DFT results

Ag₄CuCl₅ [R3m] by TPSS (remark: doubtful: it includes the strain energy of another functional's geometry) => E_form -0.33 eV/atom
La₂Ni₃MnGe₄ [P-4m2] by r2SCAN => net magnetization 0.36 μB/atom
MgTa2B6 [P6/mmm] by GAM => near-Fermi-level density of states (DOS, window half-width ≈ 0.2 eV) 0.128 states/eV per atom, Hill-averaged shear modulus GH 301.1 GPa, Young's modulus E in the Hill approximation 678.1 GPa, elastic constant C11 713.2 GPa, elastic constant C12 73.06 GPa, elastic constant C13 147.4 GPa
C₂H₂BClF₃N [P-1], P = 1.5 GPa by mTASK (remark: doubtful) => electron effective mass 8.67 m_e
N [P-1], -0.75% uniaxial strain along [010] by GAM => electron effective mass 1.35 m_e
LuAsO3 [R3m] by PBEsol => elastic constant C33 74.12 GPa, elastic constant C44 20.36 GPa, polycrystalline Poisson's ratio ν (Hill average) 0.360, longitudinal wave speed cL in a polycrystal 4.311 km s⁻¹, transverse wave speed cT in a polycrystalline solid 2.014 km s⁻¹, elastic Debye temperature θD 265.8 K
MoRu6 [C2/m] by SevenNet-l3i5 (machine-learned potential) => atomic volume 14.2 Å3/atom
InGa₄P₂As₃ [Imm2], under uniaxial strain of -2% in the [010] direction by PET-OMat-S (machine-learned potential) => energy difference ΔE with respect to the unstrained lattice 3.110 meV/atom, stress along the uniaxial loading direction (positive for tension) -2.132 GPa
Ba₃SrTa₄Ir₄ [I4mm] by r2SCAN (remark: doubtful) => lattice parameter c 15.92 Å
HfZrC₂ [P-6m2] by revTPSS (remark: doubtful: it includes the strain energy of another functional's geometry) => ΔE relative to the P63/mmc configuration 5.926 meV/atom
Ba₂FeCu₃Ga₁₀ [Cm] by PET-OMAD-S (machine-learned potential) => atomic volume 18.2 Å3/atom
CuAlS2 [Pmn21] by LDA => median photon energy hν for optical transitions 4.790 eV
VPdAu [Pmmm], +2% uniaxial strain along [001] by PET-OMat-S (machine-learned potential) => energy difference ΔE with respect to the unstrained lattice 3.063 meV/atom, stress along the uniaxial loading direction (positive for tension) 3.098 GPa
C₁₄H₆Mn₂O₆ [P-1] by r2SCAN+D3(BJ) (remark: doubtful) => reciprocal of the direction-averaged inverse hole effective mass 8.903 m_e
ScCu₂Al₃ [P6/mmm] by r2SCAN+SOC => near-Fermi-level density of states (DOS, window half-width ≈ 0.2 eV) 0.261 states/eV per atom
InGa₄AlN₆ [P3], under uniaxial strain of -1% in the [0001] direction by r2SCAN+D3(BJ) => atomic volume 11.9 Å3/atom
MgSn₂HgSe₄ [Imma], Imma ordered phase, 62% dissimilar pairs by rMS-RPBEl (remark: doubtful: it includes the strain energy of another functional's geometry) => ΔE relative to the P2/m configuration 7.821 meV/atom
Si₅Ge₆C [P3m1] by PET-OMAD-S (machine-learned potential) => bulk modulus K 83 GPa
alpha-plutonium disilicide by LDA (remark: not the ground state) => calculated band gap 0.00 eV
CoZr₄N₅ [I4/m] by PET-OMat-S (machine-learned potential) (remark: not the ground state) => lowest zone-center optical phonon frequency (negative if imaginary) -133.8 cm^-1
CuAuInAlTe₄ [I-4], +1.6% biaxial (110) strain at constant perpendicular cell length by HISS => calculated band gap 1.03 eV
Sc₂Rh₄Zn₂B [I4/mmm] by HSE06 (remark: doubtful: it includes the strain energy of another functional's geometry) => E_form -0.90 eV/atom
TaCo [Pm-3m], under biaxial strain of -2% in the (001) plane by HSE06 (remark: not the ground state) => calculated band gap 0.00 eV
Nb₃TiSi₂Sn₂ [P-3m1], P-3m1 ordered phase, 5% dissimilar pairs by optB88-vdW => near-Fermi-level density of states (DOS, window half-width ≈ 0.4 eV) 0.518 states/eV per atom